{"compound": "NaRuO2", "space_group": "R-3m", "method": "r²SCAN", "net moment [μB/atom]": 0.2}
{"compound": "zinc-blende InSb", "space_group": "F-43m", "method": "r²SCAN", "lattice constant a [Å]": 6.558, "density [g/cm³]": 5.571, "mean distance to the nearest neighbour [Å]": 2.840, "shortest distance from Sb to its first shell of neighbours [Å]": 2.840, "longest distance from Sb to its first shell of neighbours [Å]": 2.840, "expt.": "a = 6.47 Å (single crystal, 300 K), density 5.7751 g/cm³ (zincblende, 300 K)"}
{"compound": "PVTe4", "space_group": "#65", "system": "at a pressure of 0.5 GPa", "method": "GGA-PBEsol", "net moment [μB/atom]": 0.2}
{"compound": "ordered InP0.5As0.5", "space_group": "#115", "system": "under biaxial strain of -0.8% in the (110) plane", "method": "GGA-PBEsol", "strain normal to the (110) plane [%]": 0.886}
{"compound": "NbV4Si3", "space_group": "I4/mcm", "system": "+1.2% biaxial strain in the (001) plane", "method": "GGA-PBEsol", "density of states within about 0.4 eV of the Fermi level [states/eV per atom]": 0.760, "energy relative to the unstrained cell [meV/atom]": 5.335, "mean in-plane stress, positive in tension [GPa]": 5.270}
{"compound": "TaVO5", "space_group": "#8", "method": "LDA", "remark": "doubtful: it includes the strain energy of another functional's geometry", "energy of formation [eV/atom]": -2.9}
{"compound": "PbSiP2", "space_group": "P3m1", "system": "at 2 GPa", "method": "PBE+D3(BJ)", "volume [Å³/atom]": 24}
{"compound": "SrTi2HfO6", "space_group": "#155", "method": "GGA-PBE", "net moment [μB/atom]": 0.2}